- GeSi₅ (Pmma, orthorhombic), at 4.5 GPa: Tersoff (force field) minimum optical phonon frequency ω_min at the Γ point (imaginary modes negative) 86.87 cm⁻¹
- Li2TiMoO6 (R3), on the lattice of Li2HfMoO6: DFT (PBE) minimum optical phonon frequency ω_min at the Γ point (imaginary modes negative) 141.8 cm⁻¹, one-third of the trace of the high-frequency dielectric tensor 5.481, static refractive index n(0) averaged over directions 2.341, birefringence Δn (ne − no) -0.160
- CuInSe₂ (P4̄m2, tetragonal), biaxially strained by +2% in the (001) plane, cell otherwise fixed: DFT (PBEsol) minimum optical phonon frequency ω_min at the Γ point (imaginary modes negative) 55.03 cm⁻¹
- MgZnSeTe (P3m1): DFT (PBEsol) minimum optical phonon frequency ω_min at the Γ point (imaginary modes negative) 47.02 cm⁻¹, one-third of the trace of the high-frequency dielectric tensor 6.597, static refractive index n(0) averaged over directions 2.568
- PbSi₃ (R3m, rhombohedral): DFT-LDA minimum optical phonon frequency ω_min at the Γ point (imaginary modes negative) 69.08 cm⁻¹
- hcp Co (P63/mmc), at 5 GPa: DFT (PBEsol) minimum optical phonon frequency ω_min at the Γ point (imaginary modes negative) 169.5 cm⁻¹
- Sn2ZnO3, sheet: PET-OMAD-S (machine-learned potential) minimum optical phonon frequency ω_min at the Γ point (imaginary modes negative) 36.00 cm⁻¹
- CdMgW₂O₈ (P2, monoclinic): SevenNet-0 (machine-learned potential) minimum optical phonon frequency ω_min at the Γ point (imaginary modes negative) 83.23 cm⁻¹
- ordered Hf₀.₇₅Ti₀.₂₅Se₂ (Pmm2, orthorhombic): DFT (PBE) minimum optical phonon frequency ω_min at the Γ point (imaginary modes negative) 28.12 cm⁻¹
- BiSbS₃, sheet: MACE-MPA-0 (machine-learned potential) minimum optical phonon frequency ω_min at the Γ point (imaginary modes negative) 42.82 cm⁻¹
- Zr₃Sn₃N₈ (R3̄m, rhombohedral): PET-OMat-S (machine-learned potential) minimum optical phonon frequency ω_min at the Γ point (imaginary modes negative) 83.77 cm⁻¹
- MgCdZnSe₃ (P3m1, trigonal): SevenNet-l3i5 (machine-learned potential) minimum optical phonon frequency ω_min at the Γ point (imaginary modes negative) 37.07 cm⁻¹
- wurtzite GaP: r2SCAN meta-GGA minimum optical phonon frequency ω_min at the Γ point (imaginary modes negative) 80.29 cm⁻¹
- Zn₂NI (P3m1, trigonal): PET-OMAD-S+D3(BJ) (machine-learned potential) minimum optical phonon frequency ω_min at the Γ point (imaginary modes negative) 74.52 cm⁻¹
- rhombohedral GeTe, (0001) in-plane biaxial strain of -1%: PET-OMat-S (machine-learned potential) minimum optical phonon frequency ω_min at the Γ point (imaginary modes negative) 106.4 cm⁻¹
- Li₈PtO₆ (R3̄, rhombohedral), at 5 GPa: DFT (PBEsol) minimum optical phonon frequency ω_min at the Γ point (imaginary modes negative) 210.8 cm⁻¹, one-third of the trace of the high-frequency dielectric tensor 3.967, static refractive index n(0) averaged over directions 1.992, birefringence Δn (ne − no) 0.036
- L10 PtZn (P4/mmm, tetragonal), (001) in-plane biaxial strain of -1%: PET-OMat-S (machine-learned potential) minimum optical phonon frequency ω_min at the Γ point (imaginary modes negative) 148.4 cm⁻¹
- NbW₃Se₈ (P6̄m2, hexagonal): GFN1-xTB (tight binding) minimum optical phonon frequency ω_min at the Γ point (imaginary modes negative) 12.58 cm⁻¹
- antifluorite Li₂Te: DFT (PBE) minimum optical phonon frequency ω_min at the Γ point (imaginary modes negative) 245.6 cm⁻¹
- TaNb₆P₇ (P6̄m2, hexagonal): PET-MAD-S 1.6 (machine-learned potential) minimum optical phonon frequency ω_min at the Γ point (imaginary modes negative) 64.57 cm⁻¹
- NbSi₄C₅ (P3m1, trigonal): PET-MAD-S 1.6 (machine-learned potential) minimum optical phonon frequency ω_min at the Γ point (imaginary modes negative) 100.1 cm⁻¹
- Sb5AlP6 (Pm): PET-OMat-S (machine-learned potential) minimum optical phonon frequency ω_min at the Γ point (imaginary modes negative) 49.25 cm⁻¹
- ordered Cd₀.₅Hg₀.₅S (P4̄m2, tetragonal), applied [110]–[001] shear of +6.75%: DFT (PBEsol) minimum optical phonon frequency ω_min at the Γ point (imaginary modes negative) 34.77 cm⁻¹
- ordered MgSe₀.₇₅S₀.₂₅ (P4̄3m, cubic): DFT (PBEsol) minimum optical phonon frequency ω_min at the Γ point (imaginary modes negative) 77.06 cm⁻¹
- K4SbTaO6 (P3), -4.5% uniaxial strain along [0001], other dimensions held: DFT (PBE) minimum optical phonon frequency ω_min at the Γ point (imaginary modes negative) 60.76 cm⁻¹
- KLaSn2O6 (Fm-3m): DFT (PBE) minimum optical phonon frequency ω_min at the Γ point (imaginary modes negative) -231.2 cm⁻¹
- CaPt2Cd (Fm-3m): r2SCAN meta-GGA minimum optical phonon frequency ω_min at the Γ point (imaginary modes negative) 66.83 cm⁻¹
- MoCrS₆ (Fm3̄m, cubic): PET-OMat-S (machine-learned potential) minimum optical phonon frequency ω_min at the Γ point (imaginary modes negative) -182.2 cm⁻¹
- CsCl-type RuAl, (001) in-plane biaxial strain of -1.2%: r2SCAN meta-GGA minimum optical phonon frequency ω_min at the Γ point (imaginary modes negative) 331.5 cm⁻¹
- Ca₄Cu₂PbBi (R3̄m, rhombohedral): PET-OMAD-S (machine-learned potential) minimum optical phonon frequency ω_min at the Γ point (imaginary modes negative) 46.92 cm⁻¹
- Mg3ZnS4 (Pm-3m): r2SCAN meta-GGA minimum optical phonon frequency ω_min at the Γ point (imaginary modes negative) 28.91 cm⁻¹
- W₃AgS₃ (P6₃/m, hexagonal): GFN1-xTB (tight binding) minimum optical phonon frequency ω_min at the Γ point (imaginary modes negative) 24.32 cm⁻¹